As measured, KI (Fm-3m) has a bulk modulus of 11.6 GPa (275 K, isothermal). With r²SCAN, we obtain for KI (Fm-3m) a bulk modulus of 12 GPa.

Calculations on Al4 As1 Bi1 P2 (I-4) with r²SCAN yield a bulk modulus of 73 GPa.